Within PET-OMat-S (machine-learned potential), ordered Mg1.5Zn0.5Au [Cmmm, No. 65] is found to have an incompressibility of 66 GPa.